When GeAs₂ (Pbam, orthorhombic) is calculated with DFT (LDA), the hole mass (harmonic mean over directions) is 0.344 m_e.
When Lu₄C₃ (lutetium carbide) (I4̄3d, cubic) is calculated with DFT (r2SCAN), the hole mass (harmonic mean over directions) is 0.185 m_e, the shear modulus (Hill average) is 43.23 GPa, the Young's modulus (Hill average) is 113.4 GPa, the elastic constant C11 is 160.1 GPa, the elastic constant C12 is 70.06 GPa and the elastic constant C44 is 42.07 GPa.